Computed values

With DFT-PBEsol, we obtain for the (10-10) rhombohedral AuV6 surface (R-3, #148) (16.1 Å film) a DOS within ~0.2 eV of EF of 1.087 states/eV per atom.
Calculations on the (101) surface of Hf4NiAl (P4/mcc) (6.1 Å film) with SOGGA yield a DOS within ~0.2 eV of EF of 1.223 states/eV per atom.
With r2SCAN+SOC, we obtain for hexagonal MoSc6As2 (P-62m, #189) a DOS within ~0.2 eV of EF of 0.579 states/eV per atom.
Calculations on the (10-10) rhombohedral SnAu3Sc4 surface (R-3m, #166) (6.9 Å film) with DFT-HSE06 yield a DOS within ~0.2 eV of EF of 0.510 states/eV per atom.
Calculations on the (10-11) surface of Hf3N2 (R-3c) (4.6 Å film) with MS-PBEl yield a DOS within ~0.2 eV of EF of 0.488 states/eV per atom.
Calculations on orthorhombic SnGe (Pmma, #51) with DFT (LDA) yield a DOS within ~0.2 eV of EF of 0.065 states/eV per atom.
With optPBE-vdW, we obtain for the (110) surface of LaYGa2 (P4/mmm) (20.5 Å film) a DOS within ~0.2 eV of EF of 0.610 states/eV per atom.
Calculations on the (101) tetragonal PtMg2 surface (I4/mcm, #140) (14.7 Å film) with DFT (LDA) (remark: doubtful) yield a DOS within ~0.2 eV of EF of 0.368 states/eV per atom.
Calculations on a (001) film of Pd2AuCu2 (about 9 Å thick ({110} on the underlying tetragonal axes), with Zn for the outermost Pd) with DFT-HSE06 yield a DOS within ~0.2 eV of EF of 0.290 states/eV per atom.
With vdW-DF3-opt2, we obtain for the (010) monoclinic Bi2In2Ba2P surface (C2/m, #12) (10.8 Å film) (remark: doubtful) a DOS within ~0.2 eV of EF of 0.305 states/eV per atom.
With HSE03, we obtain for a (100)-oriented slab of Nb4SiBi2 (about 10 Å thick (on the ordered crystal's own axes), with V for the outermost Nb) a DOS within ~0.2 eV of EF of 0.420 states/eV per atom, a spin polarization near EF of -30.86 % and a largest atomic spin magnetic moment of 1.696 Bohr magnetons.
With DFT (LDA), we obtain for the (10-10) trigonal Co2Fe surface (P-3m1, #164) (10.2 Å film) a DOS within ~0.2 eV of EF of 1.144 states/eV per atom, a spin polarization near EF of -70.84 % and a largest atomic spin magnetic moment of 2.747 Bohr magnetons.
With BEEF-vdW, we obtain for the (110) surface of Zr2TiAu (P4/mmm) (8.8 Å film) a DOS within ~0.2 eV of EF of 1.274 states/eV per atom.
With DFT-HSE06, we obtain for a (10-10)-oriented slab of AlAuNiZr (about 11 Å thick) a DOS within ~0.2 eV of EF of 0.436 states/eV per atom.
Calculations on a (10-10)-oriented slab of CaBa5 (about 13 Å thick ({11-20} on the underlying hexagonal axes)) with SOGGA (remark: doubtful: the cells may differ in a second way, such as a distortion that only some of them made, so their differences needn't come from the stated change) yield a DOS within ~0.2 eV of EF of 1.579 states/eV per atom.
Calculations on the (110) surface of RuCoCu2 (P4/mmm) (3.5 Å film) with DFT-PBEsol yield a DOS within ~0.2 eV of EF of 1.260 states/eV per atom, a spin polarization near EF of 2.44 % and a largest atomic spin magnetic moment of 1.885 Bohr magnetons.
Calculations on a (100)-oriented slab of Cu2SrAs2 (about 11 Å thick (on the ordered crystal's own axes), with Pd for the outermost Cu) with HISS yield a DOS within ~0.2 eV of EF of 0.285 states/eV per atom.
With DFT-HSE06, we obtain for a (100)-oriented slab of FeSb2O6 (about 9 Å thick) a DOS within ~0.2 eV of EF of 0.103 states/eV per atom, a spin polarization near EF of -84.47 % and a largest atomic spin magnetic moment of 3.943 Bohr magnetons.
Calculations on the (11-20) hexagonal Zn4Rh2GeSi surface (P-6m2, #187) (10.2 Å film) with DFT-PBEsol (remark: doubtful: the cells may differ in a second way, such as a distortion that only some of them made, so their differences needn't come from the stated change) yield a DOS within ~0.2 eV of EF of 0.350 states/eV per atom.
With DFT-r2SCAN, we obtain for the (10-10) trigonal Al7Zn2 surface (P-31m, #162) (16.9 Å film) (remark: doubtful) a DOS within ~0.2 eV of EF of 0.364 states/eV per atom.
With DFT (LDA), we obtain for the (110) tetragonal CoRh2Ru surface (P4/mmm, #123) (7.5 Å film) a DOS within ~0.2 eV of EF of 1.484 states/eV per atom, a spin polarization near EF of -22.78 % and a largest atomic spin magnetic moment of 1.540 Bohr magnetons.
Calculations on the (110) tetragonal SnMoTi surface (I4/mmm, #139) (8.9 Å film) with DFT (LDA) yield a DOS within ~0.2 eV of EF of 0.979 states/eV per atom.
With DFT-HSE06, we obtain for the (100) monoclinic Bi2In3Ba2 surface (C2/m, #12) (17.3 Å film) a DOS within ~0.2 eV of EF of 0.397 states/eV per atom.
With HSE03, we obtain for the (110) cubic RhRuZrMg surface (F-43m, #216) (6.7 Å film) a DOS within ~0.2 eV of EF of 0.529 states/eV per atom.